[r²SCAN+U] NaMo2P4O14 [P1]: E_f = -2.40 eV/atom